Computed values

When the (101̄0) surface of Sc₂Se (P6₃/mmc) (slab thickness = 9.2 Å) is calculated with PBEsol, the surface energy is 1.2 J m-2.
We ran r2SCAN on the (001) surface of CsInBr₂ (C2/c) (slab thickness = 10.0 Å) (remark: doubtful: it includes the strain energy of another functional's geometry) and found that its surface energy is 0.1 J m-2.
We ran HSE06 on the (110) surface of half-Heusler LuPtSb (F4̄3m) (slab thickness = 6.8 Å) (remark: doubtful: it includes the strain energy of another functional's geometry) and found that its surface energy is 1.3 J m-2.
When the (110) surface of Ti2Nb3N5 (I4/mmm) (6.5 Å film) is calculated with r2SCAN, the surface energy is 1.5 J m-2.
We ran r²SCAN+rVV10 on the (110) surface of HfTi₃Pd₂ (P4mm) (slab thickness = 6.6 Å) and found that its surface energy is 2.3 J m-2.
We ran HISS on the (001) surface of Ru₂CoAl₂ (I4/mmm) (slab thickness = 7.0 Å) (remark: doubtful: it includes the strain energy of another functional's geometry) and found that its surface energy is 1.3 J m-2.
When the (010) surface of Tl₂Cu₂ZrS₄ (C2/m) (slab thickness = 7.4 Å) is calculated with vdW-DF3-opt2 (remark: doubtful: it includes the strain energy of another functional's geometry), the surface energy is 0.6 J m-2.
We ran PBEsol on the (100) surface of mixed-valence perovskite CsAuBr₃ (slab thickness = 15.3 Å) and found that its surface energy is 0.1 J m-2.
We ran r²SCAN+SOC on the (001) surface of UTcC₂ (Pnma) (slab thickness = 5.5 Å) (remark: doubtful: it includes the strain energy of another functional's geometry) and found that its surface energy is 2.8 J m-2.
We ran MS1 on the (112̄0) surface of Pb₂SnSTe₂ (P3m1) (slab thickness = 6.6 Å) (remark: doubtful: it includes the strain energy of another functional's geometry) and found that its surface energy is 0.3 J m-2.
When the (110) surface of V3Au2 (I4/mmm) (8.6 Å film) is calculated with r²SCAN+SOC, the surface energy is 1.8 J m-2.
We ran r2SCAN on the (311) surface of RhCo₃ (Pm3̄m) (slab thickness = 6.5 Å) and found that its surface energy is 2.5 J m-2.
We ran r²SCAN+rVV10 on the (112̄0) surface of KBiSSe (R3m) (slab thickness = 4.2 Å) and found that its surface energy is 0.3 J m-2.
We ran HSE06 on the (0001) surface of Mg₃Pd₄Al₂ (P3̄m1) (slab thickness = 8.4 Å) (remark: doubtful: it includes the strain energy of another functional's geometry) and found that its surface energy is 0.9 J m-2.
When the (0001) surface of Mn3Ge (P63/mmc) (8.2 Å film) is calculated with MACE-MPA-0 (machine-learned potential), the surface energy is 1.6 J m-2.
When the (100) surface of LaFeIrSi₂ (I4̄m2) (slab thickness = 8.1 Å) is calculated with r2SCAN, the surface energy is 1.6 J m-2.
When the (100) surface of Al2BAs3 (Imm2) (11.2 Å film) is calculated with MS-B86bl (remark: doubtful: it includes the strain energy of another functional's geometry), the surface energy is 0.6 J m-2.
When the (110) surface of Zr₄CN (I4₁md) (slab thickness = 5.4 Å) is calculated with HSE06 (remark: doubtful: it includes the strain energy of another functional's geometry), the surface energy is 2.4 J m-2.
When the (010) surface of Fe5Si (Cmmm) (17.7 Å film) is calculated with r2SCAN (remark: doubtful), the surface energy is 2.8 J m-2.
When the (112̄0) surface of NaLiZnTe₂ (P3m1) (slab thickness = 8.8 Å) is calculated with LDA (remark: doubtful: it includes the strain energy of another functional's geometry), the surface energy is 0.4 J m-2.
When the (001) surface of K₂SCl₆ (C2/m) (slab thickness = 11.1 Å) is calculated with PBEsol+D3 (remark: doubtful: it includes the strain energy of another functional's geometry), the surface energy is 0.3 J m-2.
We ran HSE06 on the (11-20) surface of InAl3BAs5 (R3m) (7.9 Å film) (remark: doubtful: it includes the strain energy of another functional's geometry) and found that its surface energy is 0.5 J m-2.
We ran PBEsol on the (100) surface of SmTiGe (I4/mmm) (6.0 Å film) and found that its surface energy is 1.4 J m-2.
When the (110) surface of RuPt₂Ni₂Al₅ (P4mm) (slab thickness = 8.5 Å) is calculated with LDA (remark: doubtful: it includes the strain energy of another functional's geometry), the surface energy is 1.8 J m-2.
When the (100) surface of ZnAs2 (P43212) (8.0 Å film) is calculated with HISS (remark: doubtful: it includes the strain energy of another functional's geometry), the surface energy is 0.9 J m-2.
When the (112̄0) surface of chromium aluminum carbide (R3̄m) (slab thickness = 8.4 Å) is calculated with PET-OMat-S (machine-learned potential), the surface energy is 2.5 J m-2.
When the (101̄0) surface of Pd₂AgZn₆ (P6̄2m) (slab thickness = 12.8 Å) is calculated with PBEsol, the surface energy is 1.3 J m-2.
We ran HSE06 on the (112̄0) surface of NaGaSi (P6₃/mmc) (slab thickness = 6.1 Å) (remark: doubtful: it includes the strain energy of another functional's geometry) and found that its surface energy is 0.9 J m-2.
When the (100) surface of V₃W₃Mo (P1̄) (slab thickness = 9.2 Å) is calculated with r2SCAN, the surface energy is 3.6 J m-2.
When the (010) surface of V2TiO5 (Cmcm) (9.6 Å film) is calculated with HSE06, the surface energy is 1.1 J m-2.
We ran PET-MAD-S 1.6 (machine-learned potential) on the (110) surface of CsCl-type thorium monoselenide (slab thickness = 5.1 Å) and found that its surface energy is 0.8 J m-2.
When the (100) surface of In₂AsSb (P4/nmm) (slab thickness = 11.3 Å) is calculated with HSE06 (remark: doubtful: it includes the strain energy of another functional's geometry), the surface energy is 0.3 J m-2.